First-principles data

With optB88-vdW, we obtain for a slab model of the (10-10) surface of LaRuZn (thickness ≈ 12 Å, indices referred to the ordered cell) a density of states within about 0.2 eV of the Fermi level of 0.575 states/eV per atom.

With DFT (PBEsol), we obtain for aluminum-site tin (next to 2 Co and 6 Fe) in FeCoAl2 (space group Pmma) (site fraction 1/16) a substitution energy of 1.3 eV.

With r²SCAN+rVV10, we obtain for a freestanding sheet of PbCN2 (space group Pnma) (1-layer-thick film) a mean distance to the nearest neighbour of 1.501 Å, a height between the outermost atoms of 3.202 Å, a lattice constant a of 3.851 Å and a lattice constant b of 5.503 Å.

With AM05, we obtain for Sn2SiN4 (space group Imma) a volume of 12 Å³ per atom.

With MACE-MPA-0 (machine-learned potential), we obtain for Sn3PtTe8 (space group P-3m1) a bulk modulus of 41 GPa.

With HSE06 hybrid DFT, we obtain for a beryllium substitutional in lonsdaleite Ge (dopant: Be, 2.78%) a computed widest gap near the Fermi level of 0.311 eV and a computed gap between filled and empty levels of 0.000 eV.

With HSE06 hybrid DFT, we obtain for the (110) face of FePt4Zn (space group P4/mmm) (7.7 Å slab) a magnetic moment of 0.7 μB per atom.

With HSE06 hybrid DFT, we obtain for InAlSe2 (space group C2/c) a volume of 28 Å³ per atom.

Calculations on a neutral Ru vacancy (8-fold site) in Sc4Ru3Ga (space group R-3m) (32-atom cell, from the pure elements) with HSE06 hybrid DFT (remark: doubtful: it includes the strain energy of another functional's geometry) yield a formation energy of 2.1 eV.

With r²SCAN+D3(BJ), we obtain for the (001) face of Ti2NbSi6 (space group C222) (13.1 Å slab) a work function of 3.8 eV.

Calculations on a freestanding sheet of B2S2O9 (space group C2) (2 monolayers) with DFT-LDA yield an electron affinity of 1.6 eV.

Calculations on CePdP (space group P63/mmc) with HISS yield a magnetic moment of 0.3 μB per atom.

Calculations on the (110) face of La2InGa (space group Fm-3m) (16.2 Å slab) with rev-vdW-DF2 yield a density of states within about 0.2 eV of the Fermi level of 0.738 states/eV per atom.

With r2SCAN meta-GGA, we obtain for Eu substituting for Sr (next to 16 In) in Sr2AuIn7 (space group Cmm2) (1 in 6) a density of states within about 0.4 eV of the Fermi level of 0.361 states/eV per atom, a spin polarisation near the Fermi level of 21.57 %, a net spin moment of the cell of 6.968 μB and a largest spin moment on one atom of 7.009 μB.

Calculations on GaAl3N4 (space group P21) with r2SCAN meta-GGA yield a lattice constant a of 5.412 Å, a lattice constant b of 5.037 Å and a lattice constant c of 6.248 Å.

Calculations on CrAsTe (space group P213) with PET-OMat-S (machine-learned potential) yield a volume of 22 Å³ per atom.